formula  case  theory  remark  result
reversible dissociation of C<sub>6</sub>H<sub>13</sub>NO<sub>4</sub>(aq) to C<sub>6</sub>H<sub>12</sub>NO<sub>4</sub>⁻(aq) and H⁺(aq)  ligand, in any protonation state: bicinate  r2SCAN-D4/SMD//B3LYP-D4 with 12 explicit outer waters  the method's mean absolute error on like measurements is 2.0 log units  pK_a at 25 °C 7.7
aqueous-phase deprotonation [Fe(NH<sub>3</sub>)(H<sub>2</sub>O)<sub>5</sub>]²⁺ → [Fe(NH<sub>3</sub>)(OH)(H<sub>2</sub>O)<sub>3</sub>]⁺ + H⁺ + H<sub>2</sub>O  -  r2SCAN-D4/SMD//B3LYP-D4 with 12 explicit outer waters  the same calculation in ωB97M-V/SMD missed its lab check; the method's mean absolute error on like measurements is 2.6 log units  pK_a at 25 °C 5.6
aqueous deprotonation reaction [Pd(OH)(H<sub>2</sub>O)<sub>3</sub>]⁺ → [Pd(OH)<sub>2</sub>(H<sub>2</sub>O)<sub>2</sub>] + H⁺  -  PBE0-D3(BJ)/SMD//B3LYP-D4 with 12 explicit outer waters  the same calculation in ωB97M-V/SMD missed its lab check; the method's mean absolute error on like measurements is 2.2 log units  pK_a at 25 °C 3.7
the aqueous equilibrium [Ag(C2H3N3)(H2O)2]⁺ ⇌ [Ag(C2H2N3)(H2O)] + H2O + H⁺  ligand, in any protonation state: 1,2,4-triazole  PBE0-D3(BJ)/SMD//B3LYP-D4 with 12 explicit outer waters  the same calculation in ωB97M-V/SMD missed its lab check; the method's mean absolute error on like measurements is 2.2 log units  pK_a at 25 °C 1.8
aqueous deprotonation C<sub>3</sub>H<sub>5</sub>O<sub>3</sub>⁻ → C<sub>3</sub>H<sub>4</sub>O<sub>3</sub>²⁻ + H⁺  ligand, in any protonation state: L-lactate  r2SCAN-D4/SMD//B3LYP-D4 with 12 explicit outer waters  the method's mean absolute error on like measurements is 2.0 log units  pK_a at 25 °C 13.9
aqueous equilibrium [MoO2(C6H4O2)(OH)(H2O)]⁻ ⇌ [MoO3(C6H4O2)]²⁻ + H2O + H⁺  ligand, in any protonation state: catecholate  ωB97M-V/SMD//B3LYP-D4 with 12 explicit outer waters plus a DLPNO-CCSD(T) correction found without them  the same calculation in ωB97M-V/SMD missed its lab check; the method's mean absolute error on like measurements is 1.9 log units  pK_a at 25 °C 4.9
reversible dissociation of C<sub>6</sub>H<sub>6</sub>O<sub>3</sub>(aq) to C<sub>6</sub>H<sub>5</sub>O<sub>3</sub>⁻(aq) and H⁺(aq)  ligand, in any protonation state: maltolate  PBE0-D3(BJ)/SMD//B3LYP-D4 with no outer waters and a literature proton hydration energy  the same calculation in ωB97M-V/SMD missed its lab check; the method's mean absolute error on like measurements is 3.8 log units  pK_a at 25 °C 15.0
aqueous deprotonation reaction [Sr(OH)(H<sub>2</sub>O)<sub>7</sub>]⁺ → [Sr(OH)<sub>2</sub>(H<sub>2</sub>O)<sub>6</sub>] + H⁺  -  PBE0-D3(BJ)/SMD//B3LYP-D4 with 12 explicit outer waters  the same calculation in ωB97M-V/SMD missed its lab check; the method's mean absolute error on like measurements is 2.2 log units  pK_a at 25 °C 10.9
aqueous deprotonation reaction [MgCl(H<sub>2</sub>O)<sub>5</sub>]⁺ → [MgCl(OH)(H<sub>2</sub>O)<sub>4</sub>] + H⁺  -  r2SCAN-D4/SMD//B3LYP-D4 with no outer waters and a literature proton hydration energy  the same calculation in ωB97M-V/SMD missed its lab check; the method's mean absolute error on like measurements is 4.0 log units  pK_a at 25 °C 14.0
the aqueous equilibrium [WO2F2(OH)(H2O)]⁻ ⇌ [WO2F2(OH)2]²⁻ + H⁺  -  ωB97M-V/SMD//B3LYP-D4 with 12 explicit outer waters  this method missed its lab check; the method's mean absolute error on like measurements is 1.6 log units; a structure keeps a stray imaginary mode  pK_a at 25 °C 6.2; standard Gibbs free energy of reaction at 25 °C 35.3 kJ mol⁻¹
reversible dissociation of C<sub>2</sub>H<sub>4</sub>N<sub>4</sub>(aq) to C<sub>2</sub>H<sub>3</sub>N<sub>4</sub>⁻(aq) and H⁺(aq)  ligand, in any protonation state: 3-amino-1,2,4-triazole  LC-ωPBE-D3(BJ)/SMD//B3LYP-D4 with no outer waters and a literature proton hydration energy  the same calculation in ωB97M-V/SMD missed its lab check; the method's mean absolute error on like measurements is 3.8 log units  pK_a at 25 °C 18.4
the aqueous equilibrium C7H4NO4⁻ ⇌ C7H3NO4²⁻ + H⁺  ligand, in any protonation state: dipicolinate  r2SCAN-D4/SMD//B3LYP-D4 with no outer waters and a literature proton hydration energy  the same calculation in ωB97M-V/SMD missed its lab check; the method's mean absolute error on like measurements is 3.4 log units  pK_a at 25 °C 11.5
reversible dissociation of H<sub>2</sub>CO<sub>3</sub>(aq) to HCO<sub>3</sub>⁻(aq) and H⁺(aq)  ligand, in any protonation state: carbonate  ωB97M-V/SMD//B3LYP-D4 with no outer waters and a literature proton hydration energy  this method missed its lab check; the method's mean absolute error on like measurements is 3.0 log units  pK_a at 25 °C 1.9; standard Gibbs free energy of reaction at 25 °C 10.8 kJ mol⁻¹
loss of H⁺ from the C<sub>3</sub>H<sub>8</sub>NO<sub>2</sub>⁺ cation to give neutral C<sub>3</sub>H<sub>7</sub>NO<sub>2</sub> in water  ligand, in any protonation state: L-alaninate  ωB97M-V/C-PCM//B3LYP-D4 with no outer waters and a literature proton hydration energy  the same calculation in ωB97M-V/SMD missed its lab check  pK_a at 25 °C 2.0
aqueous-phase deprotonation [Fe(C<sub>2</sub>H<sub>5</sub>NO<sub>2</sub>)(OH)(H<sub>2</sub>O)<sub>4</sub>]²⁺ → [Fe(C<sub>2</sub>H<sub>4</sub>NO<sub>2</sub>)(OH)(H<sub>2</sub>O)<sub>3</sub>]⁺ + H⁺ + H<sub>2</sub>O  ligand, in any protonation state: glycinate  ωB97M-V/SMD//B3LYP-D4 with 12 explicit outer waters  this method missed its lab check; the method's mean absolute error on like measurements is 1.6 log units  pK_a at 25 °C 1.8; standard Gibbs free energy of reaction at 25 °C 10.0 kJ mol⁻¹
aqueous deprotonation reaction [Ga(C<sub>6</sub>H<sub>4</sub>O<sub>2</sub>)(H<sub>2</sub>O)<sub>4</sub>]⁺ → [Ga(C<sub>6</sub>H<sub>4</sub>O<sub>2</sub>)(OH)(H<sub>2</sub>O)<sub>3</sub>] + H⁺  ligand, in any protonation state: catecholate  PBE0-D3(BJ)/SMD//B3LYP-D4 with no outer waters and a literature proton hydration energy  the same calculation in ωB97M-V/SMD missed its lab check; the method's mean absolute error on like measurements is 4.1 log units  pK_a at 25 °C 2.7